Computed values

- ThLiKSe3 [Cmcm, orthorhombic], at 300 K: r2SCAN+rVV10 phononic part of the thermal conductivity 1.6 W m-1 K-1, isotopically pure κph 1.6 W m-1 K-1, lattice contribution to the thermal conductivity with 100 nm grains 1.2 W m-1 K-1, lattice heat diffusivity 1.1 mm²/s, constant-volume volumetric heat capacity ρc_v 1.39 MJ/(m³ K), heat-capacity-weighted anharmonic phonon linewidth as a percentage of frequency 3.3
- ordered In0.5Al0.5Se [I4/mcm, tetragonal], at 300 K: r2SCAN+rVV10 κph ∥ a 0.98 W m-1 K-1, phonon thermal conductivity along b 0.98 W m-1 K-1, c-axis lattice thermal conductivity 6.6 W m-1 K-1
- Fe3VSe4 [P-4], at 600 K: r²SCAN phononic part of the thermal conductivity 2.5 W m-1 K-1, isotopically pure κph 2.5 W m-1 K-1, lattice contribution to the thermal conductivity with 100 nm grains 1.7 W m-1 K-1, lattice heat diffusivity 1.4 mm²/s, constant-volume volumetric heat capacity ρc_v 1.86 MJ/(m³ K), heat-capacity-weighted anharmonic phonon linewidth as a percentage of frequency 2.5
- AlMg2AgSe4 [I-42m, tetragonal], at 300 K: r2SCAN+rVV10 phononic part of the thermal conductivity 2.6 W m-1 K-1, isotopically pure κph 2.6 W m-1 K-1, lattice contribution to the thermal conductivity with 100 nm grains 1.5 W m-1 K-1, lattice heat diffusivity 1.7 mm²/s, constant-volume volumetric heat capacity ρc_v 1.52 MJ/(m³ K), heat-capacity-weighted anharmonic phonon linewidth as a percentage of frequency 2.0
- Ga2S3 [I41md], at 300 K: r2SCAN+rVV10 phononic part of the thermal conductivity 5.3 W m-1 K-1, isotopically pure κph 5.4 W m-1 K-1, lattice contribution to the thermal conductivity with 100 nm grains 2.8 W m-1 K-1, lattice heat diffusivity 3.5 mm²/s, constant-volume volumetric heat capacity ρc_v 1.54 MJ/(m³ K), heat-capacity-weighted anharmonic phonon linewidth as a percentage of frequency 1.3
- CdAs2O6 [P-31m, trigonal], at 600 K: r²SCAN κph ∥ a 7.2 W m-1 K-1, phonon thermal conductivity along b 7.2 W m-1 K-1, c-axis lattice thermal conductivity 3.1 W m-1 K-1
- Ba2GdC2O6F3 [Pbcn, orthorhombic], at 600 K: r²SCAN κph ∥ a 0.94 W m-1 K-1, phonon thermal conductivity along b 0.93 W m-1 K-1, c-axis lattice thermal conductivity 0.96 W m-1 K-1
- 6H-perovskite Ru2ZnBa3O9, at 300 K: r²SCAN phononic part of the thermal conductivity 3.0 W m-1 K-1, isotopically pure κph 3.0 W m-1 K-1, lattice contribution to the thermal conductivity with 100 nm grains 2.4 W m-1 K-1, lattice heat diffusivity 1.2 mm²/s, constant-volume volumetric heat capacity ρc_v 2.49 MJ/(m³ K), heat-capacity-weighted anharmonic phonon linewidth as a percentage of frequency 2.3
- aluminate sodalite Al6Cd4O12Te, at 600 K: r²SCAN phononic part of the thermal conductivity 3.1 W m-1 K-1, isotopically pure κph 3.3 W m-1 K-1, lattice contribution to the thermal conductivity with 100 nm grains 2.0 W m-1 K-1, lattice heat diffusivity 1.3 mm²/s, constant-volume volumetric heat capacity ρc_v 2.37 MJ/(m³ K), heat-capacity-weighted anharmonic phonon linewidth as a percentage of frequency 3.1
- PtSnO4 [I41md], at 600 K: r²SCAN κph ∥ a 7.3 W m-1 K-1, phonon thermal conductivity along b 7.3 W m-1 K-1, c-axis lattice thermal conductivity 10 W m-1 K-1
- B8O [Pm, monoclinic], at 600 K: r²SCAN κph ∥ a 40 W m-1 K-1, phonon thermal conductivity along b 36 W m-1 K-1, c-axis lattice thermal conductivity 37 W m-1 K-1
- UBaTe4 [C2/m, monoclinic], at 300 K: r2SCAN+rVV10 (remark: metallic, and in good metals electrons carry most of the heat; the lattice part leaves out scattering by electrons, so may be too high) κph ∥ a 0.89 W m-1 K-1, phonon thermal conductivity along b 1.6 W m-1 K-1, c-axis lattice thermal conductivity 0.94 W m-1 K-1
- Ca3P2 [C2/m, monoclinic], at 300 K: r2SCAN+rVV10 κph ∥ a 2.6 W m-1 K-1, phonon thermal conductivity along b 3.0 W m-1 K-1, c-axis lattice thermal conductivity 2.6 W m-1 K-1
- Sr6YRhB6O18 [R-3, rhombohedral], at 600 K: r²SCAN phononic part of the thermal conductivity 1.3 W m-1 K-1, isotopically pure κph 1.3 W m-1 K-1, lattice contribution to the thermal conductivity with 100 nm grains 1.2 W m-1 K-1, lattice heat diffusivity 0.45 mm²/s, constant-volume volumetric heat capacity ρc_v 2.91 MJ/(m³ K), heat-capacity-weighted anharmonic phonon linewidth as a percentage of frequency 5.3
- λ-MnO2, at 600 K: r2SCAN+U phononic part of the thermal conductivity 20 W m-1 K-1, isotopically pure κph 20 W m-1 K-1, lattice contribution to the thermal conductivity with 100 nm grains 13 W m-1 K-1, lattice heat diffusivity 5.8 mm²/s, constant-volume volumetric heat capacity ρc_v 3.41 MJ/(m³ K), heat-capacity-weighted anharmonic phonon linewidth as a percentage of frequency 0.90
- Fe(PO4)F [C2/c], at 600 K: r2SCAN+U phononic part of the thermal conductivity 2.1 W m-1 K-1, isotopically pure κph 2.1 W m-1 K-1, lattice contribution to the thermal conductivity with 100 nm grains 1.9 W m-1 K-1, lattice heat diffusivity 0.68 mm²/s, constant-volume volumetric heat capacity ρc_v 3.05 MJ/(m³ K), heat-capacity-weighted anharmonic phonon linewidth as a percentage of frequency 6.4
- NiMgSiO4 olivine, at 600 K: r2SCAN+U κph ∥ a 3.9 W m-1 K-1, phonon thermal conductivity along b 5.4 W m-1 K-1, c-axis lattice thermal conductivity 6.2 W m-1 K-1
- Cu3Ni [Pm-3m, cubic], at 600 K: r²SCAN (remark: metallic, and in good metals electrons carry most of the heat; by r2SCAN, their part is 240 W/(m K) at 300 K; the lattice part leaves out scattering by electrons, so may be too high) phononic part of the thermal conductivity 7.9 W m-1 K-1, isotopically pure κph 8.0 W m-1 K-1, lattice contribution to the thermal conductivity with 100 nm grains 7.2 W m-1 K-1, lattice heat diffusivity 2.2 mm²/s, constant-volume volumetric heat capacity ρc_v 3.66 MJ/(m³ K), heat-capacity-weighted anharmonic phonon linewidth as a percentage of frequency 2.9
- CaMgF4 [C2/c], at 600 K: r²SCAN κph ∥ a 2.8 W m-1 K-1, phonon thermal conductivity along b 2.1 W m-1 K-1, c-axis lattice thermal conductivity 2.8 W m-1 K-1
- YMn2O5 [Pbam], at 600 K: r2SCAN+U κph ∥ a 3.9 W m-1 K-1, phonon thermal conductivity along b 5.4 W m-1 K-1, c-axis lattice thermal conductivity 6.7 W m-1 K-1
- CdVO3 [Pnma], at 300 K: r2SCAN+U phononic part of the thermal conductivity 3.5 W m-1 K-1, isotopically pure κph 3.5 W m-1 K-1, lattice contribution to the thermal conductivity with 100 nm grains 2.5 W m-1 K-1, lattice heat diffusivity 1.5 mm²/s, constant-volume volumetric heat capacity ρc_v 2.37 MJ/(m³ K), heat-capacity-weighted anharmonic phonon linewidth as a percentage of frequency 2.8
- Sr2NiTeO6 [P21/c], at 600 K: r2SCAN+U phononic part of the thermal conductivity 1.4 W m-1 K-1, isotopically pure κph 1.4 W m-1 K-1, lattice contribution to the thermal conductivity with 100 nm grains 1.3 W m-1 K-1, lattice heat diffusivity 0.43 mm²/s, constant-volume volumetric heat capacity ρc_v 3.12 MJ/(m³ K), heat-capacity-weighted anharmonic phonon linewidth as a percentage of frequency 7.0
- VO(PO4) [P4/n], at 300 K: r2SCAN+rVV10 κph ∥ a 14 W m-1 K-1, phonon thermal conductivity along b 14 W m-1 K-1, c-axis lattice thermal conductivity 2.9 W m-1 K-1
- WCs2S4 [Pnma, orthorhombic], at 300 K: r2SCAN+rVV10 κph ∥ a 0.40 W m-1 K-1, phonon thermal conductivity along b 0.58 W m-1 K-1, c-axis lattice thermal conductivity 0.37 W m-1 K-1